Calculated properties

Ce-substituted polar orthorhombic HfO2 (12.5% of cation sites) with plane-by-plane dopant filling of adjacent cation planes normal to the Pca2_1 c axis, stress: 0, cell: Hf28Ce4O64, polarization switching: homogeneous, path: via tetragonal
functional: DFT (LDA)
remark: the same calculation in r2SCAN+rVV10 missed its lab check; real films switch at far lower fields
intrinsic coercive field from the path's steepest slope (forward): 11.1 MV/cm
intrinsic coercive field from the path's steepest slope (backward): 11.1 MV/cm

the Si vacancy on Pd/Si-terminated Fe2P-type Pd2Si(0001), ideal cut, lowest-energy termination
functional: DFT-PBEsol
remark: the same calculation in r2SCAN missed its lab check on pure metals' adatoms; the crystal distorts easily, so it may depend on the cell
migration barrier: 1.06 eV
activation energy of diffusion, formation plus migration (stoichiometric crystal at 300 °C): 1.92 eV

amorphous InGaZnO4 (cooled at 3 K/ps), Zn atom (bonded to 4 O; 2.91 Å from the defect) at interstitial H (charge +1; as a hydroxyl; nearest metals Zn at 2.4 Å, In at 2.6 Å, In at 2.7 Å, Zn at 2.9 Å and Zn at 3.0 Å)
functional: LAK on r²SCAN geometries
remark: such values missed their lab check; a learned potential made the glass; the sign means little, as η is near 1
quadrupole coupling C_Q of ⁶⁷Zn: 11.5 MHz

amorphous GaF3, reaction Ga* + 3 F* + 2 Hhfac(g) → Ga vacancy + GaF(hfac)2(g) + 2 HF(g) at a top Ga atom (originally bonded to 5 F), 1.39 nm² cell
functional: rev-vdW-DF2//r²SCAN+rVV10
remark: r2SCAN+rVV10 missed its lab check on which materials etch; one site of one small amorphous model
overall reaction energy per atom removed: 1.67 eV

AlH3(N(CH3)3) surface species on Al-terminated Al3Ti(110)
functional: detailed balance with unit sticking on optB88-vdW//rev-vdW-DF2
remark: the same calculation in rev-vdW-DF2 missed its lab check on binding energies
log10 of the desorption rate constant in s⁻¹ (200 °C): 3.5
log10 of the desorption rate constant in s⁻¹ (300 °C): 6.0
log10 of the desorption rate constant in s⁻¹ (400 °C): 7.7

gas-phase reaction Ti(iPr)(OMe)3 → TiH(OMe)3 + propene
functional: transition-state theory on CCSD(T)//PBE0-D3(BJ)
remark: not checked against measurements
log10 of the high-pressure rate constant in s⁻¹ (200 °C): -4.1
log10 of the high-pressure rate constant in s⁻¹ (300 °C): -1.1
log10 of the high-pressure rate constant in s⁻¹ (400 °C): 1.0

gaseous SiMeCl2, name: dichloro(methyl)silicon
functional: binary-encounter-Bethe (BEB) theory on Hartree-Fock orbitals with an ωB97M-V threshold
remark: not checked against measurements
electron-impact ionization rate coefficient (Maxwellian electrons, kT = 2 eV): 3.3e-16 m³/s
electron-impact ionization rate coefficient (Maxwellian electrons, kT = 3 eV): 2.5e-15 m³/s
electron-impact ionization rate coefficient (Maxwellian electrons, kT = 5 eV): 1.6e-14 m³/s
electron-impact ionization rate coefficient (Maxwellian electrons, kT = 10 eV): 8.4e-14 m³/s

an extra H atom in amorphous Ti42Si8N50, in one cell, at the highest saddle of the easiest endless path, with nearby atoms N 1.24, Ti 1.89, Ti 1.91, Ti 1.95 Å away, without zero-point energy
functional: DFT (r2SCAN)
remark: not checked against measurements; for H in metallic glasses such barriers are mostly above the measured ones; a learned potential made the glass
activation energy of permeation (per atom, from H2 gas): 1.46 eV
activation energy of diffusion: 1.81 eV

hydroxylated hexagonal La2O3(0001), with 10.0 OH per nm²
functional: PBEsol ΔSCF on r²SCAN+rVV10 geometries
remark: its lab check passed, but had no case like this; one of several forms of this termination; the surface is metastable, as it has a lower form; the substrate's O line converged slowly
core-level O 1s binding energy (interior line, about 6 Å deep, from the vacuum level, calibrated to one measured line): 532.34 eV

gas-phase dissociative ionization e⁻ + ZnMe(NMe2) → ZnMe⁺ + NMe2 + 2 e⁻
functional: B2GP-PLYP-D3(BJ)//ωB97X-D3(BJ)
remark: not checked against measurements
thermochemical threshold energy at 0 K: 10.21 eV

bare (0001)-oriented ruthenium surface, C atom (in C4O4W; bonded to O and W; one of 2 alike) of the adsorbed product of the step W(CO)5* → W(CO)4* + CO* (earlier: W(CO)6 dissociates at its bond to CO), surface concentration Γ = 0.99 nm⁻²
functional: r²SCAN ΔSCF on r²SCAN+rVV10 geometries
remark: its lab check passed, but had no case like this; the product may have lower forms
core-level C 1s binding energy (from the Fermi level, calibrated to one measured line): 285.72 eV

Si dangling bond back-bonded to three O atoms near the interface of SiO2 on the polar (0001) and (000-1) faces of 4H-SiC, 4.6 Å into the amorphous SiO2 from interface 1, the Si face, (0001), of 4H-SiC against SiO2, Fermi level at the VBM of 4H-SiC, against H2 molecules
functional: DFT (r2SCAN)
remark: one site in one model; not checked against measurements
formation energy from the H-passivated site (charge +1): 0.42 eV
formation energy from the H-passivated site (charge 0): 1.92 eV
formation energy from the H-passivated site (charge -1): 4.64 eV

regular network O atom close to the interface of amorphous HfO2 on amorphous InGaZn4O7, 0.9 Å into the amorphous InGaZn4O7 from interface 2, total charge +1, reaction: O-H → H on another O, sought towards the channel's middle
functional: HSE06 + transition-state theory with a kT/h prefactor
remark: one path at one site in one model; not checked against measurements
log10 of the zero-point-corrected forward rate per second (at 125 °C): 10.9
log10 of the zero-point-corrected forward rate per second (at 400 °C): 11.9
log10 of the zero-point-corrected reverse rate per second (at 125 °C): 8.2
log10 of the zero-point-corrected reverse rate per second (at 400 °C): 10.4

SiOCH, modeled as methylated amorphous SiO2 with 2.8 Si-CH3 and 1.4 OH per nm², reaction OH* + OctPO3H2 → C8H18O3P* + H2O (OctPO3H2 = octylphosphonic acid), cell footprint 2.90 nm²
functional: r²SCAN+rVV10
remark: this method missed its lab check on barriers; one patch of a glass that a learned potential made; the slab may have a lower form
activation barrier (from the adsorbed state): 0.76 eV
transition-state energy (relative to the separated reactants): -0.72 eV

amorphous indium gallium oxide with an atomic In:Ga ratio of 1:1, O atom (bonded to 4 In; 3.95 Å from the defect) at an O vacancy (charge 0; the missing O was bonded to 2 In and 1 Ga; nearest metals In at 1.6 Å, In at 1.8 Å, Ga at 2.2 Å, Ga at 3.6 Å and Ga at 3.7 Å)
functional: DFT (r2SCAN)
remark: such values missed their lab check; a learned potential made the glass
quadrupole coupling C_Q of ¹⁷O: 3.16 MHz
field-gradient asymmetry η: 0.78

GaN in the P63mc structure containing 9.2×10²⁰ cadmium impurities per cubic centimeter on 2.08% of the gallium lattice positions, neutral dopants in a periodic supercell, undoped r2SCAN lattice parameters, without SOC
functional: DFT (r2SCAN)
remark: not checked against measurements
share of the conduction band edge on Cd: 1.1 %
spin splitting of the conduction band edge (minority minus majority): 0.009 eV

reaction acac* + HI* → Hacac* + I* on Mo(110), Hacac: acetylacetone (enol), acac: acetylacetonate
functional: rev-vdW-DF2
remark: not checked against measurements
reaction energy (each species adsorbed separately): -1.21 eV

the gas-phase dissociative electron attachment e⁻ + GeClBr2 → GeClBr⁻ + Br
functional: PBE0-D3(BJ)//ωB97X-D3(BJ)
remark: not checked against measurements
thermochemical threshold energy at 0 K: -0.01 eV

a-In-Ga-Zn-O (In:Ga:Zn = 5:1:3) containing an O_i defect, relative to (1/2)O2 with EF at the CB minimum, site whose relaxed q = 0 state is a peroxy group, bonds in Å: first O to Zn 1.97 and In 2.35, second O to In 2.11 and 2.16
functional: DD-PBE0
remark: a learned potential made the glass; not checked against measurements, and a related check on crystals missed; a single hole may be bound too weakly; one site in one model
formation energy (charge -1): 0.49 eV

Zn5Y (P6/mmm, hexagonal), r2SCAN-relaxed structure
functional: PBEsol + Boltzmann transport with a constant mean free path
remark: not checked against measurements
transverse orbital magnetoresistance Δρ/ρ (averaged over three axes, with field times mean free path at 100 T nm): 2.2 %
transverse orbital magnetoresistance Δρ/ρ (averaged over three axes, with field times mean free path at 1000 T nm): 48 %
longitudinal orbital magnetoresistance Δρ/ρ (averaged over three axes, with field times mean free path at 100 T nm): 1.1 %
longitudinal orbital magnetoresistance Δρ/ρ (averaged over three axes, with field times mean free path at 1000 T nm): 19 %

fcc Rh(111) / ≈5 Å melt-quenched a-TiN / fcc Rh(111), energy minimum of 3 small configurations, bottom-up stacking, close-packed rows parallel, lead orientations aligned
functional: DFT-PBEsol
remark: the same calculation in r2SCAN missed its lab check; a learned potential made the glass; the film has reacted with the leads
rigid work of separation (at the weakest rigid cut): 3.64 J/m²
relaxed work of separation (at the weakest rigid cut): 2.79 J/m²
rigid work of separation (between the lower Rh and the TiN): 4.77 J/m²
rigid work of separation (between the TiN and the upper Rh): 3.64 J/m²

Si(100)-(2×1) with H-Si-Si-H surface dimers (one H per dimer atom), reaction Si-H* + HfCp2Me2 → Si-Me* + HfH(C5H5)2Me (HfCp2Me2 = bis(cyclopentadienyl)dimethylhafnium), cell footprint 1.18 nm²
functional: rev-vdW-DF2//r²SCAN+rVV10
remark: not checked against measurements
reaction energy (from the separated reactants to the adsorbed products): -0.65 eV
reaction energy (from the separated reactants to the separated products): -0.18 eV
desorption energy of the gaseous product: 0.47 eV

adsorbed ZrCl4 on an isolated S-deficient MoS2 monolayer, one out of every 16 upper-face S atoms being absent, molecularly adsorbed at 0.72 per nm²
functional: r²SCAN+rVV10
deformation energy of the surface: 0.00 eV
deformation energy of the adsorbate: 0.03 eV
interaction energy of the deformed adsorbate and surface: -0.56 eV
nonlocal dispersion term of the adsorption energy: -0.39 eV
zero-point energy change on adsorption: 0.01 eV
highest harmonic wavenumber of the adsorbate: 417 cm-1

amorphous indium zinc oxide with an atomic In:Zn ratio of 1:3, Zn atom (with a share of the trapped electrons; neighbours O at 1.90, 1.94 and 1.99 Å; nearest metal In at 2.66 Å; 2.36 Å from the defect) at interstitial H (charge -1; as a hydroxyl; nearest metals Zn at 2.4 Å, Zn at 2.4 Å, In at 2.5 Å, In at 2.6 Å and Zn at 3.4 Å)
functional: LAK ΔSCF on r²SCAN geometries
remark: not checked against measurements; a learned potential made the glass; it may ionize in a larger cell; metals trap two of the electrons, and in HSE06 such forms are almost never as stable as charge +1; without the cell's charged background, about 0.2 eV higher per unit of positive charge
core-level Zn 2p binding-energy shift (relative to its element's mean in the defect-free film): -0.54 eV